{"compound": "BaY3Al8", "space_group": "P3m1, no. 156", "method": "PET-OMat-S (machine-learned potential)", "formation enthalpy [eV/atom]": -0.41}